Computed values

With r2SCAN, harmonic, we obtain for SnNb2O6 in C2/c (element: Sn) a frequency of the lowest-lying optic mode at the Brillouin-zone centre (r²SCAN, imaginary taken as negative) of 50 1/cm, a frequency of the top phonon branch at Γ at the r2SCAN level, ignoring LO-TO splitting of 894 1/cm, a r2SCAN frequency of the softest cell-doubling mode (imaginary shown as negative) of 48 1/cm, a frequency of the most unstable phonon mode from r2SCAN (negative, or 0 if all modes are stable) of 0 1/cm, an upper limit of the r2SCAN phonon spectrum of 911 1/cm and a centre of gravity of the r²SCAN vibrational density of states of 346 1/cm.